| crystal | space group | case | method | workfunction [eV] |
|---|---|---|---|---|
| WRuCu2Al6 | Amm2 | (010) surface, 8.5 Å film | DFT (PBEsol) | 4.52 |
| Sc4InGaN2 | P-6m2, #187 | (11-20) facet, film 4.8 angstroms in thickness | HISS | 3.16 |